| Compound | Space group | Case | Theory | DOS within ~0.2 eV of EF [states/eV per atom] |
|---|---|---|---|---|
| AgAu₆Ba₂Zn(0 1 0) | No. 12 | 10.3 Å film | HSE12s | 0.348 |